Computed values

BaAg2Ga3 (P6/mmm, hexagonal)
functional: SevenNet-l3i5 (machine-learned potential)
bulk modulus B0: 46 GPa

K2PdHg2Cl8 (C2/m, monoclinic)
functional: rVV10
bulk modulus B0: 20 GPa

Fe4Ir (I4/m, tetragonal)
functional: PET-OMat-S (machine-learned potential)
bulk modulus B0: 142 GPa

TaCoRuAl5 (Pmm2)
functional: r²SCAN
bulk modulus B0: 161 GPa

Mg8Al (I4/mmm, tetragonal)
functional: PET-OMat-S (machine-learned potential)
bulk modulus B0: 37 GPa

Rh2Pt7 (P-31m)
functional: PBEsol
bulk modulus B0: 290 GPa

LaLiIn5 (P4/mmm)
functional: SevenNet-0 (machine-learned potential)
bulk modulus B0: 42 GPa

Co3Pd8 (C2/m, monoclinic)
functional: SevenNet-l3i5 (machine-learned potential)
bulk modulus B0: 177 GPa

Hg3S2Te (Cc, monoclinic), ordered, space group P1
functional: Stillinger-Weber (force field)
bulk modulus B0: 57 GPa

VS2H (R3m)
functional: HSE06+D3(BJ)
bulk modulus B0: 74 GPa

HgTlAsSe (R3m, rhombohedral)
functional: PET-OMAD-S (machine-learned potential)
bulk modulus B0: 48 GPa

ZrAu6Al (P4/mmm, tetragonal)
functional: EAM (force field)
remark: doubtful: it relaxed to a cell whose proportions differ from the given one's by over 8%
bulk modulus B0: 125 GPa

Ba4Mg3Li (P4/mmm, tetragonal)
functional: HSE06
bulk modulus B0: 14 GPa

Rh7Ge (Pmm2, orthorhombic)
functional: MACE-MPA-0 (machine-learned potential)
bulk modulus B0: 258 GPa

TaWIrPt5 (Amm2), on the lattice of TaWIrCo5
functional: r²SCAN
bulk modulus B0: 854 GPa

SrMgSCl2 (P2/m, monoclinic)
functional: rVV10
bulk modulus B0: 28 GPa

FeCo2Pb (Fm-3m, cubic)
functional: r²SCAN
bulk modulus B0: 160 GPa

Fe3As2O8 (P-1, triclinic)
functional: MACE-MPA-0 (machine-learned potential)
bulk modulus B0: 61 GPa

ZnInPTe (R3m, rhombohedral)
functional: BLYP
bulk modulus B0: 42 GPa

Rh3Ag2In (P4/mmm, tetragonal)
functional: SevenNet-0 (machine-learned potential)
bulk modulus B0: 163 GPa

CS2 (P42/mnm, tetragonal)
functional: rVV10
bulk modulus B0: 8 GPa

W3Sn (Pm-3n)
functional: PET-OMAD-S (machine-learned potential)
bulk modulus B0: 246 GPa

delta-TaN (Fm-3m, cubic)
functional: optB88-vdW
bulk modulus B0: 330 GPa
lab value: TaN (phase not stated): bulk modulus = 288 GPa

Nb3CrAl2B2 (P3m1), on the lattice of Nb3CrAl2C2
functional: PBEsol
bulk modulus B0: 200 GPa

Cu4NiAl5 (P4/mmm, tetragonal)
functional: HSE06
bulk modulus B0: 129 GPa

U2Cu4Sb5 (I4/mmm)
functional: PET-OMat-S (machine-learned potential)
bulk modulus B0: 77 GPa

CrRh (Amm2, orthorhombic)
functional: MACE-MPA-0 (machine-learned potential)
bulk modulus B0: 178 GPa

Hf2MnAu9 (P4/mmm, tetragonal), at the lattice parameters of Nb2MnAu9
functional: PBEsol
bulk modulus B0: 179 GPa

AlSe2 (P-1, triclinic), at the lattice parameters of AlS2
functional: HSE06+D3
bulk modulus B0: 33 GPa

PtAgSn6 (R-3, rhombohedral)
functional: PET-OMat-S (machine-learned potential)
bulk modulus B0: 55 GPa

SmSnO (P4/nmm), on the lattice of LuSnO
functional: MACE-MPA-0 (machine-learned potential)
bulk modulus B0: 105 GPa

CsK5P2 (P3m1)
functional: PET-OMat-S (machine-learned potential)
bulk modulus B0: 13 GPa